First-principles data

crystal, symmetry, system, theory, result, experimental value
Cu4GaNi15, #123, -, DFT-r2SCAN, density 9.28 g/cm³; energy above competing phases 47 meV/atom; cohesive energy 4.42 eV/atom; states at Fermi level 0.76 per eV per atom, -
KBiGeS4, P21/c, -, DFT-r2SCAN, density 3.91 g/cm³; energy above competing phases -12 meV/atom; cohesive energy 3.42 eV/atom, KBiGeS4 (monoclinic): density = 4.045 g/cm³ (calculated from X-ray cell)
Bi3Te2S2, C2/m, -, r2SCAN+rVV10, density 6.99 g/cm³; energy above competing phases 146 meV/atom; cohesive energy 2.89 eV/atom; states at Fermi level 0.44 per eV per atom, -
Ge2Sc5Te2, #64, -, DFT-r2SCAN, density 5.25 g/cm³; energy above competing phases 30 meV/atom; cohesive energy 4.70 eV/atom; states at Fermi level 0.68 per eV per atom, -
CdPtSi, #129, -, DFT-r2SCAN, density 10.04 g/cm³; energy above competing phases -14 meV/atom; cohesive energy 4.28 eV/atom; states at Fermi level 0.33 per eV per atom, -
AlSbTeZn, #31, -, DFT-r2SCAN, density 4.89 g/cm³; energy above competing phases 9 meV/atom; cohesive energy 2.88 eV/atom, -
Hf4N6Sr, #12, -, DFT-r2SCAN, density 9.70 g/cm³; energy above competing phases 31 meV/atom; cohesive energy 6.88 eV/atom, -
La2PbTe, R-3m, -, r2SCAN+rVV10, density 7.20 g/cm³; energy above competing phases 13 meV/atom; cohesive energy 4.88 eV/atom; states at Fermi level 0.17 per eV per atom, -
Au3Mg2Sc, #164, -, DFT-r2SCAN, density 10.45 g/cm³; energy above competing phases 8 meV/atom; cohesive energy 3.67 eV/atom; states at Fermi level 0.42 per eV per atom, -
Na3In2Sb3, P21/m, no spin, r2SCAN+rVV10, density 4.62 g/cm³; cohesive energy 2.52 eV/atom, -
CrMn2AlB4, Pmmm, no spin, DFT-r2SCAN, density 5.81 g/cm³; cohesive energy 5.10 eV/atom; states at Fermi level 0.462 per eV per atom, -
alpha-BeO4S, -, -, r2SCAN+rVV10, density 2.58 g/cm³; energy above competing phases -174 meV/atom; cohesive energy 5.08 eV/atom, "density = 2.443 g/cm³ (tetragonal, 298 K)"